Computed values

r2SCAN+rVV10 run on GeSb2Se5 [R-3m] finished: formation energy = -0.1 eV per atom
r2SCANh run on P2 Se6 Ti1 [Fdd2, orthorhombic] finished: formation energy = -0.5 eV per atom
r2SCAN+U run on Cu1 F5 Pd1 Rb1 [Imma, orthorhombic] finished: formation energy = -2.0 eV per atom
r2SCAN+rVV10 run on Al1 Nb2 Sc1 Te6 [P3̄m1, trigonal] finished: formation energy = -0.8 eV per atom
r2SCAN+rVV10 run on Al2 As4 Cd1 Sn1 [Pmn2₁, orthorhombic] finished: formation energy = -0.4 eV per atom
r2SCAN run on Ca2 Hf1 O6 Ru1 [Cc, monoclinic] finished: formation energy = -2.8 eV per atom
r2SCAN run on Mg1 O6 Y2 Zr1 [R3, rhombohedral] finished: formation energy = -3.6 eV per atom
r2SCAN run on C2 Mn2 Tm1 Y1 [P4̄m2, tetragonal] finished: formation energy = -0.4 eV per atom
rVV10 run on Fe6 Ge2 Mn2 Re1 Sc1 [P3m1, trigonal] finished: formation energy = -0.1 eV per atom
r2SCAN run on Cu3 Sn2 [P6̄m2, hexagonal] finished: formation energy = 0.1 eV per atom
r2SCAN run on Sc3PdH4 [P4/mmm] finished: formation energy = -0.8 eV per atom
r2SCAN run on BaLa3O3 [R3m] finished: formation energy = -2.5 eV per atom